Simulation summary

Mn₂CoGe [F4̄3m] ((001)-plane biaxial strain: -3%) was studied in r2SCAN meta-GGA (remark: doubtful: two programs disagree under PBEsol), where its density equals 7.635 g/cm³, its mean distance to the nearest neighbour equals 2.578 Å, its shortest distance from Mn to its first shell of neighbours equals 2.578 Å, its longest distance from Mn to its first shell of neighbours equals 2.578 Å and its strain normal to the (001) plane equals 5.931 %.